Simulation summary

crystal  system  method  remark  upward displacement of the departing fragment at t = 11.8 fs [angstrom]  upward displacement of the departing fragment at t = 22.3 fs [angstrom]  upward displacement of the departing fragment at t = 34.3 fs [angstrom]  upward displacement of the departing fragment at t = 49.3 fs [angstrom]  upward displacement of the departing fragment at t = 65.8 fs [angstrom]  upward displacement of the departing fragment at t = 85.3 fs [angstrom]
hydroxylated monoclinic HfO2(-111) with 2.3 terminal OH and 2.3 bridging OH per nm²  recoil ejection of Hf from the surface, kick along the outward normal to the Hf atom, which has 6 Hf-O bonds to the surface and lies 2.28 Å below the highest atom, 1.31 nm² cell at 0 K, one trajectory after a recoil of 22.24 eV, the departing fragment being the kicked atoms with any ligands that hung on them, less any that have broken away  r²SCAN molecular dynamics  may be off, as the trajectory didn't conserve energy well  0.57  1.03  1.51  2.02  2.52  3.02